r2SCAN+rVV10 gives one triplet O2 molecule in amorphous SiO2 of low density (at one cell's lowest site, centred 3.25 Å from the nearest atom of the undisturbed glass, closest contact O to O 3.19 Å, at rest) (remark: the glass is a bond-switching model; the search can miss sites where the gas takes an electron or reacts) a Bader charge of the molecule of -0.01 e, a share of the free molecule's spin that stays on it of 1, a bond length in the molecule of 1.224 Å, a largest displacement of an atom of the glass of 0.02 Å and a strain energy of the glass of 0.00 eV.
r2SCAN+rVV10 predicts that one HCl molecule in organosilicate glass (SiCOH) in porous form (methyl:Si = 2:3, cell formula Si₂₇C₁₈O₄₅H₅₄) (lowest-energy interstitial site of one cell, centre 2.91 Å from the nearest pristine host atom, shortest contact with the host H···O 1.86 Å, static configuration) (remark: the glass is a bond-switching model) has a Bader charge of the molecule of -0.02 e, a bond length in the molecule of 1.303 Å, a largest displacement of an atom of the glass of 0.23 Å and a strain energy of the glass of 0.03 eV.